Calculations on substitutional N on the O site (NO) in rutile titanium(IV) oxide [P4_2/mnm, #136] (1 in 16) with PBE yield a net spin magnetisation per cell of 0.999 μ_B.
With r2SCAN, we obtain for a (010) slab of In2GaAs3 [Cc, #9] (6.3 Å film) (remark: doubtful: it includes the strain energy of another functional's geometry) a surface energy σ of 0.64 J/m².
With HSE06@PBE, we obtain for SnSiO4 [P21/c] a calculated E_g (direct) of 3.983 eV.
Calculations on substitutional La on the Hf site (LaHf) in tetragonal hafnium(IV) oxide (under +0.75% of biaxial strain in the (001) plane, 1 in 8) with PBEsol (remark: doubtful: it includes the strain energy of another functional's geometry) yield a substitution energy of 2.87 eV.
With PBEsol, we obtain for a (010) slab of ordered Ga0.4Al0.6 [Immm, #71] (4.1 Å film) a surface energy σ of 0.94 J/m².
With PET-OMAD-S (machine-learned potential), we obtain for a (11-20) slab of Al3BAs4 [R3m, #160] (9.6 Å film) a surface energy σ of 0.60 J/m².
With r2SCAN, we obtain for Li9BiSb2 [Immm, #71] a directionally averaged hole effective mass (harmonic mean) of 0.276 m_0, a maximum zone-centre phonon frequency ω_max of the modelled cell of 400.4 cm^-1 and a formation energy referenced to the Fm-3m phases of Li3Bi and Li3Sb of 1.250 meV atom⁻¹.
Calculations on tungsten dinitride [Fd-3m, #227] with HSE06 yield a calculated widest band gap in the vicinity of the Fermi level of 1.334 eV and a calculated electronic gap between occupied and empty levels of 1.334 eV.
With PET-OMAD-S+D3(BJ) (machine-learned potential), we obtain for Ga4AlAs2PSb2 [Cm, #8] a bulk modulus B of 65 GPa.
With PBE, we obtain for the (010) surface of marcasite FeTe2 [Pnnm] (6.2 Å film) (remark: doubtful: it includes the strain energy of another functional's geometry) a surface energy σ of 0.80 J/m².
Calculations on the (001) surface of B-Ta2O5 [C2/c] (10.7 Å film) with PBEsol yield a surface energy σ of 1.67 J/m².
Calculations on Rb2B2SeS5 [P2_1, #4] with MS2 (remark: doubtful: it includes the strain energy of another functional's geometry) yield a formation energy referenced to the P21/c phases of RbBSe3 and RbBS3 of -7.411 meV atom⁻¹.
Calculations on a sheet of VCrCl6 [R3] (1 layer) with rev-vdW-DF2 yield a maximum site-projected spin moment of 2.868 μ_B.
Calculations on neutral Cu at an interstitial site (Cu_i) in ordered WS1.5Te0.5 [P3m1, #156] (24-atom cell, from the pure elements) with PBE+D3(BJ) yield an E_form of 2.11 eV.
Calculations on a (11-20) slab of NiAuSn2 [P-3m1, #164] (10.4 Å film) with PBEsol (remark: doubtful: it includes the strain energy of another functional's geometry) yield a surface energy σ of 1.05 J/m².
Calculations on substitutional Ge on the As site (GeAs) (next to 3 Bi) in Bi3As5 [R3m, #160] (5% Ge) with PBE yield a lattice parameter along the a axis of 8.246 Å.